With r2SCAN, we obtain for tetragonal Zr5Ge2Sb (space group I4/mcm) an Im ε_inter at ħω = 0.5 eV of 71, an Im ε_inter at ħω = 0.75 eV of 33, an Im ε_inter at ħω = 1 eV of 24, an Im ε_inter at ħω = 1.25 eV of 20, an Im ε_inter at ħω = 1.5 eV of 18 and an Im ε_inter at ħω = 2 eV of 16.

Calculations on hexagonal Ti4SnBiN2 (space group P-6m2) with r2SCAN yield an Im ε_inter at ħω = 3 eV of 12 and an Im ε_inter at ħω = 5 eV of 9.5.

With r2SCAN, we obtain for Pd2Au (space group Immm) an Im ε_inter at ħω = 3 eV of 9.9 and an Im ε_inter at ħω = 5 eV of 4.9.

With r2SCAN, we obtain for LuScNi4 (space group F-43m) an Im ε_inter at ħω = 3 eV of 11 and an Im ε_inter at ħω = 5 eV of 8.3.

With r2SCAN, we obtain for triclinic Mn4Al11 an Im ε_inter at ħω = 0.5 eV of 33, an Im ε_inter at ħω = 0.75 eV of 29, an Im ε_inter at ħω = 1 eV of 28, an Im ε_inter at ħω = 1.25 eV of 26, an Im ε_inter at ħω = 1.5 eV of 27 and an Im ε_inter at ħω = 2 eV of 25.

Calculations on tetragonal Mg3ZnGa12 (space group P4/mmm) with r2SCAN yield an Im ε_inter at ħω = 0.5 eV of 145, an Im ε_inter at ħω = 0.75 eV of 175, an Im ε_inter at ħω = 1 eV of 138, an Im ε_inter at ħω = 1.25 eV of 69, an Im ε_inter at ħω = 1.5 eV of 38 and an Im ε_inter at ħω = 2 eV of 19.

With r2SCAN, we obtain for cubic HfTiZn4 (space group F-43m) an Im ε_inter at ħω = 0.5 eV of 78, an Im ε_inter at ħω = 0.75 eV of 50, an Im ε_inter at ħω = 1 eV of 35, an Im ε_inter at ħω = 1.25 eV of 27, an Im ε_inter at ħω = 1.5 eV of 28 and an Im ε_inter at ħω = 2 eV of 19.

Calculations on tetragonal VNi6Ge (space group P4/mmm) with r2SCAN yield an Im ε_inter at ħω = 0.5 eV of 47, an Im ε_inter at ħω = 0.75 eV of 68, an Im ε_inter at ħω = 1 eV of 61, an Im ε_inter at ħω = 1.25 eV of 65, an Im ε_inter at ħω = 1.5 eV of 57 and an Im ε_inter at ħω = 2 eV of 34.

With r2SCAN, we obtain for hexagonal Nb3Ir2In3 (space group P-62m) an Im ε_inter at ħω = 0.5 eV of 39, an Im ε_inter at ħω = 0.75 eV of 54, an Im ε_inter at ħω = 1 eV of 58, an Im ε_inter at ħω = 1.25 eV of 43, an Im ε_inter at ħω = 1.5 eV of 36 and an Im ε_inter at ħω = 2 eV of 21.

With r2SCAN, we obtain for orthorhombic Zr3Sn (space group Cmcm) an Im ε_inter at ħω = 0.5 eV of 71, an Im ε_inter at ħω = 0.75 eV of 52, an Im ε_inter at ħω = 1 eV of 39, an Im ε_inter at ħω = 1.25 eV of 27, an Im ε_inter at ħω = 1.5 eV of 23 and an Im ε_inter at ħω = 2 eV of 21.

Calculations on monoclinic HfSbSe4 (space group C2/m) with r2SCAN+rVV10 yield an Im ε_inter at ħω = 0.5 eV of 0.65, an Im ε_inter at ħω = 0.75 eV of 1.4, an Im ε_inter at ħω = 1 eV of 3.0, an Im ε_inter at ħω = 1.25 eV of 3.5, an Im ε_inter at ħω = 1.5 eV of 3.9 and an Im ε_inter at ħω = 2 eV of 7.6.

With r2SCAN, we obtain for rhombohedral Y3PdZn8 (space group R3m) an Im ε_inter at ħω = 3 eV of 13 and an Im ε_inter at ħω = 5 eV of 7.3.

Calculations on orthorhombic Ti3NbRh4 (space group Pmma) with r2SCAN yield an Im ε_inter at ħω = 3 eV of 20 and an Im ε_inter at ħω = 5 eV of 13.

With r2SCAN, we obtain for orthorhombic Ir2PtZn8 (space group Cmmm) an Im ε_inter at ħω = 3 eV of 9.5 and an Im ε_inter at ħω = 5 eV of 7.3.

Calculations on tetragonal CaPd2Ag4 (space group I4/mmm) with r2SCAN yield an Im ε_inter at ħω = 3 eV of 8.0 and an Im ε_inter at ħω = 5 eV of 4.1.

With r2SCAN, we obtain for hexagonal Mg3NiRh2In3 (space group P-62m) an Im ε_inter at ħω = 3 eV of 12 and an Im ε_inter at ħω = 5 eV of 4.8.